r²SCAN predicts that Sc$_{2}$Ti$_{2}$SbAs (I4mm) has an avg. Bader vol. (Sc) of 12.4 Å3, an avg. Bader vol. (Ti) of 14.6 Å3, an avg. Bader vol. (Sb) of 33.9 Å3 and an avg. Bader vol. (As) of 28.9 Å3.
r²SCAN gives Ca$_{2}$CoCu$_{3}$Ge$_{4}$ (P-4m2) an avg. Bader vol. (Ca) of 13.5 Å3, an avg. Bader vol. (Co) of 15.0 Å3, an avg. Bader vol. (Cu) of 15.7 Å3 and an avg. Bader vol. (Ge) of 20.5 Å3.
r²SCAN predicts that CaSc$_{2}$S$_{4}$ (Pnma) has an avg. Bader vol. (Ca) of 13.5 Å3, an avg. Bader vol. (Sc) of 10.1 Å3 and an avg. Bader vol. (S) of 27.9 Å3.
r²SCAN predicts that NiPtZn$_{3}$Sn$_{2}$ (P6$_{3}$/mmc) has an avg. Bader vol. (Ni) of 13.9 Å3, an avg. Bader vol. (Pt) of 23.4 Å3, an avg. Bader vol. (Zn) of 13.8 Å3 and an avg. Bader vol. (Sn) of 20.2 Å3.
r²SCAN predicts that Sc$_{4}$Cu$_{2}$AgAl (R-3m) has an avg. Bader vol. (Sc) of 12.0 Å3, an avg. Bader vol. (Cu) of 23.1 Å3, an avg. Bader vol. (Ag) of 28.0 Å3 and an avg. Bader vol. (Al) of 25.1 Å3.
r²SCAN gives CsKTcO$_{4}$ (P2$_{1}$/m) an avg. Bader vol. (Cs) of 37.1 Å3, an avg. Bader vol. (K) of 20.1 Å3, an avg. Bader vol. (Tc) of 12.2 Å3 and an avg. Bader vol. (O) of 19.4 Å3.
r²SCAN predicts that BaSc$_{2}$Si$_{3}$O$_{10}$ (P2$_{1}$/m) has an avg. Bader vol. (Ba) of 24.0 Å3, an avg. Bader vol. (Sc) of 8.8 Å3, an avg. Bader vol. (Si) of 2.8 Å3 and an avg. Bader vol. (O) of 14.9 Å3.
r²SCAN+rVV10 gives rocksalt europium selenide an avg. Bader vol. (Eu) of 20.5 Å3 and an avg. Bader vol. (Se) of 35.6 Å3.